At the GLLB-SC level, HgCd4Se5 [I-4] shows a calculated lowest direct bandgap of 0.916 eV.

At the DFT-LDA level, TeAsBr [P3m1] (constrained to the TeAsCl lattice) shows a calculated bandgap of 0.66 eV.

At the DFT (PBEsol) level, AlIn3As2Sb2 [Cmm2] (+1% [010] uniaxial strain) shows a strain energy of 0.617 meV/atom and an axial stress under uniaxial loading (tensile positive) of 0.671 GPa.

According to evGW0@r2SCAN, AlReSi [P4/nmm] has a calculated bandgap of 0.47 eV.